DFT results

formula  space group  theory  energy of mixing from Cs2IrClBr5 and Rb2IrClBr5 in the I4mm structure [meV/atom]
CsRbIrClBr₅  #44  PET-OMat-S (machine-learned potential)  1.940